Computed values

[harmonic transition-state theory on optB88-vdW//rev-vdW-DF2] the reaction PH* → H* + P* on Mo/N-terminated β-Mo2N(001) (remark: the same calculation in rev-vdW-DF2 missed its lab check on barriers; the saddle is mainly another motion than the bond's breaking): lg(k_rev/s⁻¹) at 300 °C, site-normalised, unit coverages = 5.7